Simulation summary

crystal, symmetry, system, theory, remark, result, experiment
HFeS₂, Cmcm, -, LDA (VWN), doubtful, average DOS within approximately ±0.2 eV of the Fermi level 0.734 states/eV per atom, -
NiAgCu2, I-4m2, -2.4% uniaxial strain along [110], PBEsol, -, average DOS within approximately ±0.2 eV of the Fermi level 0.469 states/eV per atom; average v_F 5.863 10⁵ m/s; strain energy 3.885 meV atom⁻¹; stress along the uniaxial loading direction (positive for tension) -4.260 GPa, -
β-Zr, Im3̄m, -, PBEsol, -, average DOS within approximately ±0.2 eV of the Fermi level 1.641 states/eV per atom; average v_F 4.314 10⁵ m/s; elastic stiffness c11 90.22 GPa; elastic stiffness c12 94.46 GPa; elastic stiffness c44 30.21 GPa; G_VRH 10.38 GPa, "Zr (hexagonal, P63/mmc): shear modulus = 33 GPa"
Pb2HfNbO6, P4/mmm, -, PBEsol, -, average DOS within approximately ±0.2 eV of the Fermi level 0.432 states/eV per atom, -
HfW₂MoN₄, P3̄m1, (112̄0) in-plane biaxial strain of +1.2%, PBEsol, -, average DOS within approximately ±0.2 eV of the Fermi level 0.357 states/eV per atom; strain energy 6.620 meV atom⁻¹; average in-plane stress (tensile positive) 8.682 GPa, -
Ag₆InSi, P4/mmm, -, PBE, -, average DOS within approximately ±0.2 eV of the Fermi level 0.272 states/eV per atom, -
InAlSb₂, Cm, "biaxially strained by +1% in the (100) plane, cell otherwise fixed", LDA (VWN), -, average DOS within approximately ±0.2 eV of the Fermi level 0.457 states/eV per atom, -
W₂MoGeSi₅, Cm, +3% axial strain along [001] at fixed cross-section, optB88-vdW, -, average DOS within approximately ±0.2 eV of the Fermi level 0.136 states/eV per atom; strain energy 13.95 meV atom⁻¹; stress along the uniaxial loading direction (positive for tension) 10.16 GPa, -